Simulation summary

Crystal; Space group; System; Functional; Remark; Workfunction [eV]
Pt2Cu; -; (0001) film, about 13 Å thick, with Au for the outermost Pt; r2SCAN; doubtful; 5.0
BiO2; C2/c; (110) surface, 15.4 Å film; PBEsol+D3(BJ); -; 5.4
rhombohedral Rh₃Ga₂Al₂(0001) surface; R-3m; 20.2 Å film; WC; -; 4.7
orthorhombic Sr₂Cu₂Zn(100) surface; Immm; 6.3 Å film; r2SCAN; -; 2.6
tetragonal Ti₂CoZn(110) surface; P4/mmm; 4.2 Å film; r2SCAN+rVV10; -; 4.4
HfN; -; (11-20) thin film, about 8 Å thick, with Mo for the outermost Hf; BEEF-vdW; -; 4.5
rhombohedral Ir₃Cu₂(10-11) surface; R-3m; 4.6 Å film; BLYP; doubtful: the cells may differ in a second way, such as a distortion that only some of them made, so their differences needn't come from the stated change; 4.6
monoclinic Y₅SiSe₅(100) surface; C2/m; 12.1 Å film; HSE12; doubtful; 3.2
monoclinic Pd₅Ag₂(001) surface; C2/c; 10.7 Å film; LDA; -; 5.0
rhombohedral Ba₂RhNi(11-20) surface; R3m; 8.5 Å film; BEEF-vdW; doubtful; 2.7
ZrRh₅Al₄; -; (101) thin film, about 9 Å thick (on the ordered crystal's own axes), with In for the outermost Al; HSE06; -; 3.7
tetragonal NbSn₂(001) surface; I4/mmm; 18.5 Å film; SOGGA; -; 3.9
monoclinic MnAsSe₄; C2/m; ultrathin sheet, 1 layer; r2SCAN+rVV10; doubtful; 5.7
tetragonal La₃Fe₂N₃P₂(100) surface; I4/mmm; 5.6 Å film; HISS; doubtful: this k-mesh is coarse for a metal; 2.7
cubic Ca₆Mg₂O(111) surface; Fm-3m; 5.8 Å film; HISS; -; 3.3
orthorhombic CrIr₃(001) surface; Pmmn; 9.3 Å film; HSE06; -; 5.2
tetragonal MnCo₅Ga₄(101) surface; P4/mmm; 11.1 Å film; r2SCAN+rVV10; doubtful; 4.2
Ni₃Bi₂Te₂; -; (001) thin film, about 12 Å thick (on the ordered crystal's own axes), with As for the outermost Bi; r2SCAN; -; 4.8
Ag5Cu2; C2/m; (100) surface, 4.7 Å film; HSE06; -; 4.3
tetragonal V₂Ir₃Zn(101) surface; P4/mmm; 10.7 Å film; r2SCAN+SOC; -; 4.4
hexagonal CaAuAs(11-20) surface; P-6m2; 10.8 Å film; BEEF-vdW; -; 4.0
hexagonal TaNiCu(11-20) surface; P-6m2; 10.3 Å film; WC; -; 4.6
Rh4NiIn5; P4/mmm; (110) surface, 8.8 Å film; HSEsol; -; 4.6
monoclinic Mg₃Ag₂Ga₉(010) surface; C2/m; 9.6 Å film; PBEsol; -; 4.4